Calculated properties

formula	system	functional	remark	result
α-PdCl$_2$(110) surface	reaction Pd* + 2 Cl* + 2 CH3OH(g) → Pd vacancy + Pd(OCH3)2(g) + 2 HCl(g) at a top Pd atom (originally bonded to 4 Cl), surface unit cell of 1.55 nm²	HSE06-D3(BJ)//r2SCAN+rVV10	r2SCAN+rVV10 missed its lab check on which materials etch	overall reaction energy, normalised to the number of atoms removed 7.00 eV
reaction TiCp2(NH)* + H* → TiCp(NH)* + CpH* on N/Ti-terminated TiN(100)	-	rev-vdW-DF2	this method missed its lab check; only an estimate, as no saddle converged	activation energy relative to the separately adsorbed reactants 0.71 eV
bixbyite-structure In$_2$O$_3$(111) fluorinated to 3.4 F per nm²	ligand transfer F* + SiBr4 → Br* + SiFBr3, which hands Br to a top In atom (originally bonded to 3 O and 3 F), surface unit cell of 1.78 nm²	transition-state theory on ωB97M-V//r2SCAN+rVV10	r2SCAN+rVV10 missed its lab check on barriers; a higher saddle may lie on the way; a lower path may exist; the barrier may be largely the molecule's release from another site; the reagent may bind far more strongly at the surface's O	common logarithm of the elementary-step rate constant in s⁻¹ at 150 °C, referenced to the adsorbed state -0.1; common logarithm of the elementary-step rate constant in s⁻¹ at 250 °C, referenced to the adsorbed state 2.4; common logarithm of the elementary-step rate constant in s⁻¹ at 350 °C, referenced to the adsorbed state 4.2
the reaction Al(N(CH3)2)2(Cp)* → Al(N(CH3)2)2* + (Cp)* on Al-terminated NiAl(100)	-	optB88-vdW//rev-vdW-DF2	this method puts whole depositions too far uphill; an adsorbate's ring lies on the surface, and has nearly left its metal	reaction energy E$_{rxn}$, non-interacting separate adsorbates -0.30 eV